Computed values

At the dielectric-dependent range-separated hybrid r2SCAN level, S interstitial within a freestanding 2H-MoS$_{2}$ monolayer (remark: the same atoms are lower as another defect; such values missed their lab check) shows a (+/2+) level relative to the valence band maximum of 0.32 eV, a (+/2+) level's depth below the conduction band minimum of 2.43 eV, a CTL (+2/+1) w.r.t. vacuum of -6.34 eV, a (0/+) level relative to the valence band maximum of 0.96 eV, a (0/+) level's depth below the conduction band minimum of 1.80 eV and a CTL (+1/0) w.r.t. vacuum of -5.70 eV.
According to DD-r2SCAN, O on a lattice site ($\mathrm{O_{Ge}}$) in diamond-cubic Ge (in its lowest form at each charge) has a (-/0) level relative to the valence band maximum of 0.25 eV, a pressure coefficient of the (0/-1) charge transition level with respect to the valence band edge of 14 meV/GPa and a linear pressure coefficient of E$_{CBM}$ − ε(0/-1) of 34 meV/GPa. Measurements on Ge (Fd-3m) find a defect level above the valence band of 0.3 eV (for O, acceptor (0/-), substitutional).
At the r2SCAN+rVV10 with HSE06 band edges level, W-site Zr ($\mathrm{Zr_{W}}$) in 2H-WSe$_{2}$ (remark: less sure for a partly filled d or f shell; a lower state may be missing) shows a (-/0) level relative to the valence band maximum of 0.33 eV and a (-/0) level's depth below the conduction band minimum of 1.18 eV.
At the r2SCAN level, Si-site Al ($\mathrm{Al_{Si}}$) in Si$_{2}$N$_{2}$O (Cmc2$_{1}$) (net spin 1 μB at charge 0 and 0 μB at charge -1) (remark: this method missed its lab check) shows a (-/0) level relative to the valence band maximum of 0.35 eV and a (-/0) level's depth below the conduction band minimum of 5.28 eV.
At the HISS level, the N self-interstitial ($\mathrm{N_{i}}$) in hexagonal GaN (net spin 1 μB at charge +2 and 2 μB at charge +1) (remark: this method missed its lab check) shows a (+/2+) level relative to the valence band maximum of 0.55 eV and a (+/2+) level's depth below the conduction band minimum of 3.51 eV.
At the G₀W₀@r2SCAN + r2SCAN+rVV10 relaxation energies level, interstitial C in AlSb (F-43m) (remark: a lower state may be missing; spin-orbit coupling matters here, and is left out; a charge may not be stable; not converged with the cell's size; not checked against measurements) shows a (2-/-) level relative to the valence band maximum of 1.27 eV.
At the DD-RSH-CAM level, Be-site Zn ($\mathrm{Zn_{Be}}$) in wurtzite BeO (P6$_{3}$mc) (remark: the host's gap may be too wide) shows a (2-/0) level relative to the valence band maximum of 10.14 eV and a (2-/0) level's depth below the conduction band minimum of 1.54 eV.
At the HISS level, the Sc interstitial ($\mathrm{Sc_{i}}$) in c-Si (net spin 0 μB at charge +3 and 1 μB at charge +2) (remark: this method missed its lab check) shows a (2+/3+) level relative to the valence band maximum of 0.24 eV and a (2+/3+) level's depth below the conduction band minimum of 1.18 eV.
At the r2SCAN with HSE06 band edges level, Ir on Hf's site in monoclinic HfO2 (P21/c) (remark: spin-orbit coupling matters here, and is left out; less sure for a partly filled d or f shell; the carriers may be the host's own; a charge may not be stable; the host's gap may be too narrow) shows a (2+/3+) level relative to the valence band maximum of 0.32 eV and a (2+/3+) level's depth below the conduction band minimum of 5.36 eV.
According to PBEsol on r2SCAN geometries, an extra Cd atom in amorphous SiO2 (mean over cells' lowest sites) (remark: not checked against measurements; a learned potential made the glass) has a (+/2+) level relative to the valence band maximum of 1.61 eV and a (0/+) level relative to the valence band maximum of 2.03 eV.
According to dielectric-dependent range-separated hybrid r2SCAN, free-standing InSe monolayer with C at the Se site (remark: such values missed their lab check) has a (0/+) level relative to the valence band maximum of 0.61 eV, a (0/+) level's depth below the conduction band minimum of 2.57 eV, a CTL (+1/0) w.r.t. vacuum of -6.33 eV, a (-/0) level relative to the valence band maximum of 1.86 eV, a (-/0) level's depth below the conduction band minimum of 1.32 eV and a CTL (0/-1) w.r.t. vacuum of -5.08 eV.
According to DD-r2SCAN, La-site Fe ($\mathrm{Fe_{La}}$) in A-La$_{2}$O$_{3}$ (in its lowest form at each charge) (remark: not checked against measurements) has a (+/2+) level relative to the valence band maximum of 1.17 eV, a pressure coefficient of the (+2/+1) charge transition level with respect to the valence band edge of -8 meV/GPa and a linear pressure coefficient of E$_{CBM}$ − ε(+2/+1) of 11 meV/GPa.